Simulation summary

[SevenNet-l3i5 (machine-learned potential)] Al5NAsP2Sb (Cm, monoclinic): G_VRH = 33.11 GPa, aggregate Young's modulus Y (VRH) = 86.46 GPa, highest phonon frequency at q = 0 for the cell used in the calculation = 545.1 cm^-1, mixing energy relative to Al5NAs3Sb and Al5NP3Sb in the Cm structure = 3.805 meV/atom, Poisson's ratio (Voigt–Reuss–Hill average) = 0.306, polycrystalline longitudinal elastic wave velocity v_l = 5.933 km/s